DFT results

According to r2SCAN meta-GGA, GeNi2Zr2 in C2/c has a plasma frequency ωp of 2.87 eV, a Fermi-surface rms average of vF of 2.44 ×10⁵ m/s, a product of resistivity and mean free path of 15.8 ×10⁻¹⁶ Ω m², a lowest plasma frequency ωp of 2.51 eV, a maximum plasma frequency of 3.31 eV and a product of bulk resistivity and mean free path (ρ0λ) along the optimal axis of 12.6 ×10⁻¹⁶ Ω m².